First-principles data

With HSE06 on r2SCAN geometries, we obtain for an In atom (bonded to 6 O; 2.57 Å from the defect) at interstitial H (charge -1; as a hydroxyl; nearest metals Ga at 2.4 Å, In at 2.6 Å, In at 2.6 Å, Ga at 2.8 Å and In at 2.9 Å) in amorphous ternary oxide containing indium and gallium in a mole ratio of 2 to 1 (remark: such values missed their lab check, which had only other elements; a learned potential made the glass; metals trap two of the electrons, and in HSE06 such forms are almost never as stable as charge +1) a quadrupole coupling C_Q of ¹¹⁵In of -90 MHz.

Calculations on an In atom (bonded to 5 O; 3.31 Å from the defect) at interstitial H (charge +1; as a hydroxyl; nearest metals In at 2.6 Å, In at 2.8 Å, In at 2.9 Å, In at 3.2 Å and In at 3.3 Å) in amorphous In2O3 with HSE06 on r2SCAN geometries (remark: such values missed their lab check, which had only other elements; a learned potential made the glass) yield a quadrupole coupling C_Q of ¹¹⁵In of 264 MHz.

Calculations on an In atom (bonded to 5 O at 2.08 to 2.13 Å) in amorphous InGaZnO_x (In/Ga/Zn molar ratio 5/1/3) (quenched structure 4, no defects) with DFT-r2SCAN (remark: such values missed their lab check, which had only other elements; a learned potential made the glass) yield a quadrupole coupling C_Q of ¹¹⁵In of 174 MHz and a field-gradient asymmetry η of 0.83.

Calculations on an In atom (bonded to 5 O; 3.78 Å from the defect) at an O vacancy holding one H (charge +1; as H on metal; the missing O was bonded to 3 In and 1 Zn; nearest metals Zn at 1.9 Å, In at 2.2 Å, In at 2.6 Å, In at 2.7 Å and Zn at 2.7 Å) in amorphous ternary oxide containing indium and zinc in a mole ratio of 1 to 1 with DFT-r2SCAN (remark: such values missed their lab check, which had only other elements; a learned potential made the glass; the sign means little, as η is near 1) yield a quadrupole coupling C_Q of ¹¹⁵In of 221 MHz and a field-gradient asymmetry η of 0.90.

Calculations on an In atom (bonded to 5 O; to 6 O without the defect; 2.52 Å from the defect) at an O vacancy (charge 0; the missing O was bonded to 2 In, 1 Ga and 1 Zn; nearest metals In at 1.4 Å, Ga at 1.7 Å, Zn at 2.5 Å, In at 2.5 Å and In at 3.7 Å) in amorphous InGaZnO_x (In/Ga/Zn molar ratio 3/1/1) with DFT-r2SCAN (remark: such values missed their lab check, which had only other elements; a learned potential made the glass) yield a quadrupole coupling C_Q of ¹¹⁵In of -101 MHz and a field-gradient asymmetry η of 0.80.

With DFT-r2SCAN, we obtain for an In atom (with a share of the trapped electrons; neighbours O at 2.14, 2.18 and 2.24 Å; nearest metal Zn at 2.94 Å; 2.59 Å from the defect) at interstitial H (charge -1; as a hydroxyl; nearest metals Zn at 2.4 Å, In at 2.6 Å, In at 2.6 Å, Zn at 2.8 Å and In at 3.2 Å) in a-InGaZnO4 (remark: such values missed their lab check, which had only other elements; a learned potential made the glass; it may ionize in a larger cell; metals trap two of the electrons, and in HSE06 such forms are almost never as stable as charge +1; includes a lasting rearrangement of the glass) a quadrupole coupling C_Q of ¹¹⁵In of 186 MHz and a field-gradient asymmetry η of 0.78.

With LAK on r2SCAN geometries, we obtain for an In atom (bonded to 6 O; to 5 O without the defect; 3.14 Å from the defect) at interstitial H (charge -1; as a hydroxyl; nearest metals Ga at 2.5 Å, In at 2.6 Å, In at 2.7 Å, Ga at 2.8 Å and In at 3.1 Å) in amorphous InGaZnO_x (In/Ga/Zn molar ratio 4/1/1) (remark: such values missed their lab check, which had only other elements; a learned potential made the glass; metals trap two of the electrons, and in HSE06 such forms are almost never as stable as charge +1; includes a lasting rearrangement of the glass; the sign means little, as η is near 1) a quadrupole coupling C_Q of ¹¹⁵In of -165 MHz.

With DFT-r2SCAN, we obtain for an In atom (with a share of the trapped electrons; neighbours O at 2.03, 2.10 and 2.16 Å; nearest metal Zn at 2.67 Å; 1.83 Å from the defect) at an O vacancy (charge 0; the missing O was bonded to 3 In and 1 Zn; nearest metals Zn at 1.7 Å, In at 1.8 Å, In at 2.2 Å, In at 2.6 Å and Zn at 3.5 Å) in amorphous InGaZnO_x (In/Ga/Zn molar ratio 2/1/1) (remark: such values missed their lab check, which had only other elements; a learned potential made the glass) a quadrupole coupling C_Q of ¹¹⁵In of -220 MHz and a field-gradient asymmetry η of 0.43.

Calculations on an In atom (bonded to 5 O; 2.95 Å from the defect) at an O vacancy holding one H (charge -1; as H on metal; the missing O was bonded to 3 In; nearest metals In at 2.1 Å, In at 2.1 Å, In at 2.2 Å, Ga at 3.3 Å and In at 3.3 Å) in amorphous InGaZnO_x (In/Ga/Zn molar ratio 2/1/2) with HSE06 on r2SCAN geometries (remark: such values missed their lab check, which had only other elements; a learned potential made the glass; metals trap two of the electrons, and in HSE06 such forms are almost never as stable as charge +1) yield a quadrupole coupling C_Q of ¹¹⁵In of 159 MHz.

Calculations on an In atom (bonded to 5 O at 2.05 to 2.25 Å) in amorphous InGaZnO_x (In/Ga/Zn molar ratio 2/2/1) (quenched structure 6, no defects) with r2SCAN with semicore states (remark: such values missed their lab check, which had only other elements; a learned potential made the glass) yield a quadrupole coupling C_Q of ¹¹⁵In of 453 MHz.

With DFT-r2SCAN, we obtain for an In atom (with a share of the trapped electrons; neighbours O at 2.05, 2.24, 2.27 and 2.31 Å; nearest metal In at 3.12 Å; 1.84 Å from the defect) at an O vacancy (charge 0; the missing O was bonded to 3 In and 1 Zn; nearest metals In at 1.8 Å, Zn at 2.4 Å, In at 2.6 Å, In at 2.7 Å and In at 3.0 Å) in amorphous ternary oxide containing indium and zinc in a mole ratio of 5 to 1 (remark: such values missed their lab check, which had only other elements; a learned potential made the glass; it may ionize in a larger cell) a quadrupole coupling C_Q of ¹¹⁵In of -193 MHz and a field-gradient asymmetry η of 0.71.

With HSE06 on r2SCAN geometries, we obtain for an In atom (bonded to 6 O; 3.82 Å from the defect) at interstitial H (charge -1; as a hydroxyl; nearest metals Ga at 2.4 Å, Ga at 2.4 Å, Ga at 2.6 Å, In at 2.9 Å and In at 3.1 Å) in amorphous ternary oxide containing indium and gallium in a mole ratio of 1 to 1 (remark: such values missed their lab check, which had only other elements; a learned potential made the glass; it may ionize in a larger cell; metals trap two of the electrons, and in HSE06 such forms are almost never as stable as charge +1; includes a lasting rearrangement of the glass) a quadrupole coupling C_Q of ¹¹⁵In of -374 MHz.

With HSE06 on r2SCAN geometries, we obtain for an In atom (bonded to 6 O at 2.12 to 2.56 Å) in amorphous InGaZnO_x (In/Ga/Zn molar ratio 3/2/1) (quenched structure 1, no defects) (remark: such values missed their lab check, which had only other elements; a learned potential made the glass; the sign means little, as η is near 1) a quadrupole coupling C_Q of ¹¹⁵In of 152 MHz.

With LAK on r2SCAN geometries, we obtain for an In atom (bonded to 5 O; 3.81 Å from the defect) at an O vacancy (charge 0; the missing O was bonded to 2 In and 2 Zn; nearest metals In at 1.8 Å, In at 2.2 Å, Zn at 2.4 Å, Zn at 3.0 Å and Zn at 3.4 Å) in amorphous InGaZnO_x (In/Ga/Zn molar ratio 1/1/4) (remark: such values missed their lab check, which had only other elements; a learned potential made the glass; it may ionize in a larger cell) a quadrupole coupling C_Q of ¹¹⁵In of -185 MHz.

Calculations on an In atom (bonded to 6 O at 2.11 to 2.29 Å) in amorphous InGaZnO_x (In/Ga/Zn molar ratio 1/2/1) (quenched structure 2, no defects) with r2SCAN with semicore states (remark: such values missed their lab check, which had only other elements; a learned potential made the glass) yield a quadrupole coupling C_Q of ¹¹⁵In of 217 MHz.

Calculations on an In atom (bonded to 6 O; 3.84 Å from the defect) at an O vacancy (charge 0; the missing O was bonded to 3 In; nearest metals In at 1.3 Å, In at 1.9 Å, In at 2.5 Å, In at 3.6 Å and In at 3.6 Å) in amorphous InGaZnO_x (In/Ga/Zn molar ratio 10/1/1) with LAK on r2SCAN geometries (remark: such values missed their lab check, which had only other elements; a learned potential made the glass; includes a lasting rearrangement of the glass) yield a quadrupole coupling C_Q of ¹¹⁵In of 233 MHz.